Simulation summary

## reaction NH3* + F* → NH2* + HF* on Mo(110) precovered with 10.7 F per nm², 1.12 nm² cell
harmonic transition-state theory on r2SCAN+rVV10//rev-vdW-DF2 results
remark: the same calculation in rev-vdW-DF2 missed its lab check on clean surfaces' barriers; an adsorbed state may be short-lived; the layer has a lower arrangement that the search missed; the layer rearranges into a higher form than its reference, and a lower one may exist
log10 of the reverse rate coefficient in s⁻¹ per surface site at 300 °C, for unit coverages of the reacting species: 9.6

## splitting of an adsorbed SiHSiH molecule into 2 SiH adspecies on Ru(10-11)
harmonic transition-state theory on rev-vdW-DF2 results
remark: this method missed its lab check on barriers
log10 of the reverse rate coefficient in s⁻¹ per surface site at 300 °C, for unit coverages of the reacting species: 6.0